Calculated properties

With r2SCAN+rVV10, we obtain for the (21-30) facet of K6MnTe4 (#186) a surface energy of 0.32 J/m².
Calculations on the (11-26) facet of Ba3Ru2O9 (#167) with r²SCAN yield a work function of 4.89 eV.
Calculations on Rh2NbGa (#139) with r2SCAN+rVV10 yield a density of 10.49 g/cm³, an energy above competing phases of -32 meV/atom, a cohesive energy of 6.05 eV/atom and a states at Fermi level of 0.34 per eV per atom.
Calculations on Mn9FeCo8Al18 (#12) with PBEsol (remark: the magnetic order is undecided) yield a magnetic moment of 0.46 μB per atom.
Calculations on MgTiN2 (#166) with optB86b-vdW yield a magnetic moment of 0.00 μB per atom.
With r²SCAN, we obtain for the (201) facet of La4N3F (#65) a work function of 2.07 eV.
With r2SCAN+rVV10, we obtain for the (110) facet of Hg8Cd3RuTe12 (#1) a surface energy of 0.32 J/m².
Calculations on SrSn3Se4 (#6) with HSE06 yield a calculated band gap of 0.89 eV.
With BEEF-vdW, on RPBE's structures, we obtain for the (001) facet of W2Al (#139) (slab: large) an adsorption energy of H by BEEF-vdW of -0.27 eV.
With HSE06, we obtain for RbAgHfTe3 (#11) a calculated least direct gap of 0.80 eV.
With G0W0@r2SCAN (with r2SCAN's spin-orbit coupling added), we obtain for Ag2MgGeO4 (#82) a calculated least direct gap by G0W0 with spin-orbit coupling of 2.46 eV and a calculated excess of the least direct gap over the band gap by G0W0 with spin-orbit coupling of 0.19 eV.
Calculations on ZrCd8Sn3Ge4P16 (#82) with r2SCANh yield a calculated band gap with spin-orbit coupling of 1.74 eV, a density of 4.64 g/cm³ and an energy above competing phases of 50 meV/atom.